Computed values

Formula & Space group & Case & Functional & Remark & Highest zone-center phonon [cm⁻¹] \\
\hline
D019 YMg$_{3}$ & - & - & PET-OMAD-S (machine-learned potential) & without LO-TO splitting & 244 \\
cesium nitrate & Pmmn, no. 59 & (100)-plane biaxial strain: +2% & DFT-PBEsol & without LO-TO splitting & 1389 \\
IGZO & R3m, no. 160 & under uniaxial strain of +1.5% in the [1$\bar{1}$00] direction, other dimensions fixed & DFT-r2SCAN & without LO-TO splitting & 637 \\
TiNb$_{5}$W$_{2}$Al$_{4}$ & I4mm, no. 107 & under +2.4% shear between [110] and [001] & DFT-r2SCAN & without LO-TO splitting & 337 \\
LiCuGa$_{2}$Se$_{4}$ & I$\bar{4}$, no. 82 & - & DFT-r2SCAN & without LO-TO splitting & 367 \\
AgHSe & Aem2, no. 39 & - & optB88-vdW & without LO-TO splitting & 2242 \\
AcAgOSe & P4/nmm & +1.5% biaxial strain in the (110) plane & DFT-r2SCAN & without LO-TO splitting & 422 \\
B2 AuMg & Pm-3m & +0.75% biaxial strain in the (001) plane & EAM (force field) & without LO-TO splitting & 259 \\
In3TePS & P3m1 & - & DFT-PBEsol & without LO-TO splitting & 195 \\
V$_{2}$Pb & I4/mmm, no. 139 & - & DFT-PBEsol & without LO-TO splitting & 261 \\
YAlF$_{6}$ & Fm$\bar{3}$m, no. 225 & (001)-plane biaxial strain: -1.5% & DFT-PBEsol & without LO-TO splitting & 680 \\
AgIn$_{3}$As$_{2}$Se$_{2}$ & P$\bar{4}$m2, no. 115 & - & SevenNet-l3i5 (machine-learned potential) & without LO-TO splitting & 205 \\
RbLuIn2I6 & R3 & - & DFT-HSE06 & without LO-TO splitting & 122 \\
SrCaSb$_{4}$ & P$\bar{1}$, no. 2 & (001)-plane biaxial strain: +0.5% & DFT-PBEsol & without LO-TO splitting & 173 \\
Cu2ZnSiS4 & Pmn21 & +2.25% uniaxial strain along [001] & DFT-PBEsol & without LO-TO splitting & 507 \\
SrAlInSnO$_{6}$ & R3, no. 146 & - & DFT-r2SCAN & without LO-TO splitting & 605 \\